Simulation summary

At the r²SCAN level, orthorhombic TiNbPd$_{14}$ (space group Cmmm) shows a mean distance from Nb to its 12 nearest neighbours of 2.741 Å. According to r²SCAN, orthorhombic TiNbTa$_{4}$Ni$_{2}$Al$_{16}$ (space group Fmm2) has a mean distance from Nb to its 12 nearest neighbours of 2.797 Å. At the r²SCAN level, NbVAu10 (space group C2/m) (remark: not the ground state) shows a mean distance from Nb to its 12 nearest neighbours of 2.899 Å and a mean distance from V to its 12 nearest neighbours of 2.892 Å. At the r²SCAN level, monoclinic Zr$_{2}$TaNb$_{2}$Fe (space group C2/m) shows a mean distance from Nb to its 12 nearest neighbours of 2.939 Å and a mean distance from Ta to its 12 nearest neighbours of 2.939 Å. At the PBEsol level, orthorhombic ordered TiNb$_{0.5}$Ta$_{0.5}$Co$_{2}$Si$_{2}$ (space group Pmm2) shows a mean distance from Nb to its 12 nearest neighbours of 2.690 Å. According to r²SCAN, HfNbAg2Ge4 (space group Imma) has a mean distance from Nb to its 12 nearest neighbours of 2.972 Å.